Simulation summary

Ca2AuAg (space group Fm-3m), Pd_Au, site fraction 1/8 | r2SCAN+SOC | ΔE_sub: 0.40 eV
CoGeO3 (space group C2/c), Ga_Ge, site fraction 1/8 | r2SCAN (remark: doubtful) | ΔE_sub: -0.59 eV
4Hb-TaS2 (space group P63/mmc), Br_S (site 1 of 2), site fraction 1/24 | rVV10 | ΔE_sub: 0.21 eV
L12 TiPd3 (space group Pm-3m), Ag substituting for Pd, 1 in 24 | r2SCAN | ΔE_sub: 1.41 eV
KAg3ZrSe4 (space group P-43m), Br_Se, site fraction 1/16 | r2SCAN+D3(BJ)-ATM (remark: doubtful) | ΔE_sub: 1.06 eV
V4FeGe3 (space group C2/c), Co_Fe, site fraction 1/4 | r2SCAN (remark: doubtful: the cells may be in different spin or electronic states, so their differences needn't come from the stated change) | ΔE_sub: 0.04 eV
K2NaFeO3 (space group Cmme), S_O (next to 1 Fe), site fraction 1/12 | rMS-RPBEl (remark: doubtful: it includes the strain energy of another functional's geometry) | ΔE_sub: 1.13 eV
cinnabar-type HgSe, Cu_Hg, site fraction 1/12 | r2SCAN | ΔE_sub: 0.92 eV
bowieite (Rh2S3), P_S (site 1 of 2), site fraction 1/24 | r2SCAN | ΔE_sub: 0.59 eV
NbMoCr4 (space group F-43m), Re_Mo, site fraction 1/4 | BLYP (remark: doubtful: it includes the strain energy of another functional's geometry) | ΔE_sub: -0.13 eV
Cd5HgSe6 (space group Cm), As_Se (site 4 of 6), site fraction 1/18 | PBEsol | ΔE_sub: 1.97 eV
LaZr4Se8 (space group R-3m), Te substituting for Se (3-fold site), 1 in 16 | r2SCAN | ΔE_sub: 0.82 eV